Simulation summary

HSE06-D3(BJ) run on α-cristobalite SiO2(101) surface with 4.9 single silanol groups per nm², band of the Si-O stretch of OH bonded to Si (mixed with the motion of the slab's own bonds; the lower in wavenumber of 2 such; 2 modes per cell) at the reacting site after the step O-SiMe3* + SiCl4 → O-SiCl3* + SiMe3Cl (earlier: SiMe3(NMe2) binds at O-H and loses NMe2 as HNMe2), cell area 1.6 nm² (remark: the product may have lower forms) finished: mean bond distance of the stretching bonds = 1.624 Å